HSE06 on r²SCAN geometries predicts that a Ga atom (neighbours O at 1.85, 1.89, 1.95 and 2.03 Å; H at 1.74 Å; nearest metal Ga at 2.88 Å; 1.74 Å from the defect) at an O vacancy holding two H (charge 0; as two H on metals; the missing O was bonded to 2 In and 2 Ga; nearest metals Ga at 1.8 Å, In at 2.1 Å, Ga at 2.4 Å, In at 2.5 Å and In at 3.6 Å) in amorphous InGaZnO4 (cooled at 270 K/ps) (remark: such values missed their lab check; a learned potential made the glass) has a quadrupole coupling C_Q of ⁷¹Ga of -5.9 MHz and a field-gradient asymmetry η of 0.78.